First-principles data

Task: estimate the HSE06-D3(BJ)//r2SCAN+rVV10 with a ωB97M-V cluster correction result for the etch step (*O)3SiCl + HF(g) + NH3(g) → (*O)2SiClF + *OH + NH3(g) (HF breaking the Si-O back bond, with NH3 as the proton's relay) on SiO2(101) (α-cristobalite, 4.9 Cl/nm²) (supercell cross-section 1.63 nm²) (remark: not checked against measurements).
Answer: E_coads (both molecules before reaction, negative when bound) -0.87 eV, ΣE(isolated products) − ΣE(isolated reactants) 0.20 eV and reaction energy before product desorption (relative to isolated reactants) -0.39 eV